Simulation summary

r2SCAN+rVV10 gives Hf0.75Zr0.25O2 in the orthorhombic Pbcn structure with 3.12% Si substitution on the cation sublattice (zero stress, one Hf23Zr8SiO64 special quasirandom structure (SQS)) an effective coordination number of O of 2.9 and a mean bond length of O of 2.069 Å.